* bismuth telluroiodide, sheet, biaxially strained in plane by +2%: r²SCAN (remark: without LO-TO splitting) maximum zone-center phonon frequency (no LO-TO splitting) 147 cm^-1
* O6ScSn2Ta (space group Pmm2, #25): PBE (remark: without LO-TO splitting) maximum zone-center phonon frequency (no LO-TO splitting) 776 cm^-1
* ordered GeSe0.5Te0.5 (space group P4/mmm, #123), 1 GPa: PBEsol (remark: without LO-TO splitting) maximum zone-center phonon frequency (no LO-TO splitting) 111 cm^-1
* Ge5Si (space group P-3m1, #164), under biaxial strain of -2% in the (0001) plane: Tersoff (force field) (remark: without LO-TO splitting) maximum zone-center phonon frequency (no LO-TO splitting) 445 cm^-1
* AuCu3Mg2 (space group R-3m, #166): EAM (force field) (remark: without LO-TO splitting) maximum zone-center phonon frequency (no LO-TO splitting) 258 cm^-1
* ordered Mg0.25Zn0.75O (space group P3m1, #156), under biaxial strain of -1.2% in the (0001) plane: PBE (remark: without LO-TO splitting) maximum zone-center phonon frequency (no LO-TO splitting) 583 cm^-1
* lithium niobite (space group P6_3/mmc, #194), under biaxial strain of +1% in the (11-20) plane: PBEsol (remark: without LO-TO splitting) maximum zone-center phonon frequency (no LO-TO splitting) 696 cm^-1
* tetragonal tin monophosphide: PET-MAD-S 1.6 (machine-learned potential) (remark: without LO-TO splitting) maximum zone-center phonon frequency (no LO-TO splitting) 271 cm^-1